First-principles data

Within Boltzmann equation in r2SCAN, Sr₂SeS in R3̄m, no. 166 is found to have a fractional contribution of intermode tunnelling to κph at T = 300 K from the phonon Boltzmann equation in r2SCAN of 1.05 %, a ratio of largest to smallest principal lattice thermal conductivity at 300 K from the phonon Boltzmann equation at the r²SCAN level of 1.03, a worst-direction phonon thermal conductivity kph at 300 K (Boltzmann transport, r2SCAN) of 7.10 W/(m K), a ⟨Γ/ω⟩ (phonon BTE, r2SCAN, 300 K) of 1.04 % and an isotropic average of the lattice thermal conductivity tensor at 300 K (Boltzmann transport, r2SCAN meta-GGA) of 7.16 W/(m K). PtLaBr in P3̄m1, no. 164 (wavelength: 530, thickness: 600, diameter: 10, bias: 0.5, gap: HSE06, bands: hse06) was studied in a photodiode's simulation (drift-diffusion, with HSE06's gap and carriers and r2SCAN's spectrum), where its photodiode cut-off frequency equals 0.35 GHz, its quantum efficiency under 530 nm illumination equals 100 %, its bandwidth × quantum efficiency equals 0.35 GHz and its saturation current density J_sat equals 41.6 A/cm².